[r²SCAN] Y2NiRhAl4 (Amm2): mean Bader charge (Y) = 1.62 e, mean Bader charge (Ni) = -3.07 e, mean Bader charge (Rh) = -3.71 e, mean Bader charge (Al) = 0.89 e